Formula	Case	Method	min. d(Si–Rh), adsorbate Si to surface Rh [Å]	min. d(H–Rh), adsorbate H to surface Rh [Å]
SiH4 adsorbate on the clean (111) surface of rhodium	coverage 1.01 per nm², reacted: split into SiH (on Rh) and 3 × H (on Rh), 3 Si-H bonds opened	r2SCAN+rVV10	2.28	1.77